- amorphous In-Ga oxide (In:Ga = 2:1), O atom (of a hydroxyl; neighbours In at 2.18 Å (which has 5 O), In at 2.18 Å (6 O); H at 0.968 Å; 0.97 Å from the defect) at interstitial H (charge -1; as a hydroxyl; nearest metals In at 2.5 Å, In at 2.6 Å, In at 2.7 Å, Ga at 2.8 Å and Ga at 3.1 Å): r2SCAN meta-GGA (remark: not checked against measurements; a learned potential made the glass; metals trap two of the electrons, and in HSE06 such forms are almost never as stable as charge +1; includes a lasting rearrangement of the glass; without the cell's charged background, about 0.2 eV higher per unit of positive charge; with the core hole its sign may differ) O 1s BE shift (initial state only) vs. mean O BE of the defect-free film 0.67 eV, defect-induced initial-state shift in the O 1s binding energy of the same atom 1.41 eV
- reactant complex of the gas-phase protolysis Ta(N(CH3)2)5 + CH3CH(CH3)OH → Ta(CH3CH(CH3)O)(N(CH3)2)4 + HN(CH3)2, singlet: PBE0-D3(BJ)//ωB97X-D3(BJ) (remark: not checked against measurements) relative enthalpy at 298 K (vs. separated reactants) -26.3 kJ mol⁻¹
- Mn diffusion along the coincidence interface of Cu(111) with O-terminated α-Al2O3(0001), matched at 13:4 surface cells, rotated by 13.9°, Al2O3 strained by -4.2% and -4.2%: RPBE (remark: the same calculation in r2SCAN missed its lab check; an idealized interface; metastable, as the host can rebuild around the defect) diffusion activation energy along [-101], including any defect formation 1.27 eV, diffusion activation energy along [1-21], including any defect formation 1.27 eV, change in diffusion activation energy from bulk to boundary (direction of lowest activation energy) -0.38 eV, activation energy in the easiest direction minus the bulk value, plus the segregation energy -2.92 eV
- prereaction complex for the ligand exchange NbHCl4(g) + BH3(g) → NbH2Cl3(g) + BH2Cl(g), singlet: ωB97X-D3(BJ) entropy difference ΔS vs. free reactants (298 K, 1 bar) -171.0 J/(mol K), d(Nb–B) of the additional bond between the reactants 2.22 Å, MBO of the extra Nb–B bond between the two reactants 0.69, d(Nb–H) of the additional bond between the reactants 2.01 Å, MBO of the extra Nb–H bond between the two reactants 0.29, d(H–B) of the additional bond between the reactants 1.26 Å
- the reaction Al(CH3)3* + RhCl(CO)2* → Al(CH3)3Cl* + Rh(CO)2* on Rh(100): rev-vdW-DF2 (remark: this method missed its lab check; DFT didn't follow the whole path; the top lies below the separated reactants or products) activation energy Ea (reference: reactants adsorbed separately) -0.06 eV
- amorphous InZnO_x (In/Zn = 5/1), O atom (bonded to 3 In at 2.03 to 2.09 Å), defect-free, quenched sample 7: r²SCAN with semicore states (remark: such values missed their lab check; a learned potential made the glass) ¹⁷O QCC (C_Q) 5.21 MHz
- GaN(0001), with three F for every four top Ga atoms, ligand transfer F* + Si(CH3)4 → CH3* + SiF(CH3)3, which hands CH3 to a top Ga atom (originally bonded to 3 N and 3 F), 1.40 nm² cell: r²SCAN+rVV10 (remark: the polar slab has an unscreened field) transition-state Bader charge of the reacting Ga atom 1.57 e, transition-state Bader charge of the reacting F atom -0.78 e, transition-state Bader charge of the reacting Si atom 2.84 e, transition-state Bader charge of the reacting C atom -0.47 e
- 3C-gallium(III) phosphide, O substituting for P, charge +1, C3v symmetry, local vibrational mode: the highest of 2 found about its light atoms, 2-fold degenerate: PBEsol at r²SCAN's lattice (remark: may lie within the host's longitudinal optical band) vibrational wavenumber in the harmonic approximation using a cell with 64 sites and a single k point 397 1/cm
- zinc blende ZnO with Ga on 8.33% of the cation sites and compensating vacancies on 4.17% of the cation sites, stress-free, one quasi-random Zn42Ga4O48 cell: DFT-LDA (remark: not checked against measurements) energy referenced to the wurtzite polymorph 17.1 meV per formula unit
- antimony in No. 166, (0001) surface, A7 structure, 19.4 Å slab, relaxed in the 1×1 cell, cut between atomic planes 2.37 Å apart, for the Sb atom 1.50 Å below the outermost atom: r2SCAN meta-GGA out-of-plane displacement Δz from the bulk site (positive outward) 0.02 Å, lateral atomic relaxation from the bulk-truncated position 0.00 Å, net Bader charge 0.02 e, nearest-neighbor Sb-Sb distance 2.923 Å
- bixbyite indium sesquioxide, complex formed by interstitial F and Mo substituting for In, in its lowest form at each charge: DD-r²SCAN (remark: not checked against measurements) defect relaxation volume for q = 0 1.4 Å3
- zinc- and zirconium-codoped wurtzite GaN, with 16.7% and 16.7% of cation sites occupied, respectively, (0001) film at +2% biaxial strain, one quasi-random Ga32Zn8Zr8N48 cell, uniform polarization reversal through the layered hexagonal structure: DFT (PBEsol) (remark: the same calculation in r2SCAN+rVV10 missed its lab check; real films switch at far lower fields) intrinsic Ec from the steepest slope of the path (forward) 22.7 MV/cm, ideal coercive field from the steepest point of the switching energy profile, backward 22.5 MV/cm
- beta-Ga2O3 in C2/m, Sn on Ga's site next to a vacancy of Ga, charge -1, spin 1/2, on the Ga site with 4 O at a mean 1.84 Å and the Ga site with 4 O at a mean 1.84 Å, about Cs symmetry, nucleus: Ga with 4 O at 1.83 to 1.86 Å, 3.27 Å from the atom with the most spin, mean of 2 alike: r²SCAN on HSE06 geometries (remark: this charge is never the stable one) ⁶⁹Ga quadrupole coupling constant 13.4 MHz, ∫(ρ↑ − ρ↓) dV over the atom's Voronoi cell -0.001 electrons
- F-modified Mo(110) (1.2 F nm⁻² added to the bare surface), recoil ejection of F from the surface, kick along the outward normal to the F atom, which has 3 F-Mo bonds to the surface and is outermost, 0.84 nm² cell at 0 K, one trajectory after a recoil of 5.442 eV: r²SCAN molecular dynamics (remark: the fragment may still share charge with the slab where its flight was stopped) ΔE_pot at 7.44 fs 0.82 eV, ΔE_pot at 15.84 fs 2.07 eV, ΔE_pot at 24.03 fs 2.95 eV, ΔE_pot at 35.73 fs 3.70 eV, ΔE_pot at 49.63 fs 4.08 eV, ΔE_pot at 62.33 fs 4.24 eV
- hexagonal La2O3 in P-3m1, Ge on La's site next to N on O's site, in its lowest form at each charge: r2SCAN meta-GGA (remark: not checked against measurements) relaxation volume (charge state +2, electron reservoir at the VBM) 0.5 Å3, defect relaxation volume in charge state +2 at EF = E_CBM 1.1 Å3, sensitivity of the defect formation energy to biaxial tensile strain in the (001) plane, charge state +2, electron chemical potential at the VBM 188 meV/%, lowest slope of formation energy vs. tensile strain among defect orientations, uniaxial stress along [100], charge +2, Fermi level at the valence band maximum -44 meV/%, max. dE_f/dε over orientations (uniaxial stress ∥ [100], tensile ε > 0, q = +2, EF = E_VBM) 89 meV/%
- Ti(CH3)Cl3* → Ti(CH3)Cl2* + Cl* over Al-terminated Al3Ti(110) in the presence of 7.1 CH3 per nm², 1.4 nm² cell: harmonic transition-state theory on rev-vdW-DF2 (remark: this method missed its lab check on clean surfaces' barriers; the layer has a lower arrangement that the search missed; the surface itself rearranges; the layer rearranges into a higher form than its reference, and a lower one may exist; the search may have missed a lower arrangement of the layer; the layer is metastable; a lower path may have been missed; only an estimate, as no saddle converged; may be too fast, as any rise to the separated fragments isn't counted) log10 γ (reaction probability per gas-phase collision with the surface, no blocking by the layer, 300 °C) -16.1